DFT results

An In atom (bonded to 6 O; to 5 O without the defect; 3.60 Å from the defect) at interstitial H (charge -1; as a hydroxyl; nearest metals Zn at 2.5 Å, Zn at 2.6 Å, Ga at 2.7 Å, Zn at 2.8 Å and Ga at 3.2 Å) in a-InGaZnO4 (cooling rate 3 K/ps) was studied in LAK on r2SCAN geometries (remark: such values missed their lab check, which had only other elements; a learned potential made the glass; metals trap two of the electrons, and in HSE06 such forms are almost never as stable as charge +1; includes a lasting rearrangement of the glass), where its ¹¹⁵In quadrupolar coupling constant C_Q equals -147 MHz.